According to r²SCAN, InAu₃O₂ (space group #67) has a heat of formation of -0.1 eV atom⁻¹.
At the GGA-PBE level, Sr₂ZnBi₂ (space group #72) (-1.2% strain applied along the [001] axis) shows a density of states within about 0.2 eV of the Fermi energy of 0.079 states/eV per atom, a strain energy Es of 0.797 meV/atom and a σ (uniaxial, tension positive) of -0.598 GPa.
According to GGA-PBE, Hf₃Cr₂In₃ (space group #193) has a computed gap between occupied and unoccupied bands at the sampled k-points (may overestimate the band gap, reported as 0 below 0.1 eV) of 0.00 eV.
According to GGA-PBE, NaLaZr₂O₆ (space group #44) (biaxial ε∥ = +2.4%, (001) plane) has a computed direct gap Eg,dir of 3.763 eV.
Experimentally, SiP2 (Pa-3) has a = 5.705 Å (pyrite). At the GGA-PBEsol level, pyrite-type SiP₂ (space group #205) shows a unit-cell edge length a of 5.692 Å, a ρ of 3.243 g/cm^3 and a ⟨dNN⟩ of 2.236 Å.
At the TPSS level, MnFe₂Pd₂Ni₇ (space group #25) (-0.8% strain applied along the [010] axis) shows a net magnetic moment μ of 1.2 μB/atom.
At the GGA-PBE level, NaPt3B (space group P6/mmm) shows a heat of formation of -0.4 eV atom⁻¹.
At the r2SCAN+rVV10 level, WSnS₂Se₂ (space group #156) shows a density of states within about 0.2 eV of the Fermi energy of 0.209 states/eV per atom.
According to GGA-PBE, InAlO₃ (space group #12) (P = 6 GPa) has a longest center-to-vertex distance in the Al coordination polyhedron of 1.800 Å and a relative volume variation of -3.877 %.
At the r²SCAN level, Ag₂Au₇Sn₃ (space group #156) shows a density of states within about 0.4 eV of the Fermi energy of 0.238 states/eV per atom.
According to DFT-LDA, AlCl₃ (space group #12) (biaxial ε∥ = +1.2%, (001) plane) has a hole effective mass mh* harmonically averaged over directions of 1.550 mₑ.
According to GGA-PBEsol, Mg4SnSiO8 (space group P3m1) (+1.5% uniaxial strain along [0001]) has an effective mass of electrons of 0.41 mₑ.